crystal, space group, case, theory, remark, result
Ca₄Al₂Si₂O₁₁, "C2, #5", aluminum-on-silicon antisite (AlSi), r2SCAN with HSE06 band edges, further charges may be stable, lower limit of the Huang-Rhys parameter for electron capture at q = 0 19.6
anatase TiO2, I41/amd, interstitial Al, DD-RSH-CAM, -, lower bound on the Huang–Rhys factor S for hole capture in charge state +2 12.2; classical hole capture barrier from the configuration coordinate diagram (initial charge +2) 2.39 eV; PL band maximum ħω_max for radiative capture of a VBM hole in charge state +2 3.27 eV